At the LAK level, NaLiNb2O6 [R3] (remark: doubtful: it includes the strain energy of another functional's geometry) shows a mixing energy relative to LiNbO3 and NaNbO3 in the R-3 structure of 7.188 meV/atom.